DFT results

crystal & case & method & remark & smallest bond length d(Ru–Ru) [Å] & maximum Ru–Ru bond length [Å] & interatomic distance of the Ru-N bond (substrate to adsorbate) [Å] \\
\hline
(0001) face of ruthenium with 25% of its hcp hollows filled by oxygen in a 2×2 superstructure & surface Ru atom (bonded to 9 Ru, and to N of the adsorbate; 1.2 Å below the adsorbate-free surface's top heavy atom) beside the adsorbed product of the step NH3 → NH2* + H* (NH3 dissociates at a bond to H), coverage 0.99 per nm² & r²SCAN+rVV10 & the product may have lower forms & 2.57 & 2.74 & 2.07 \\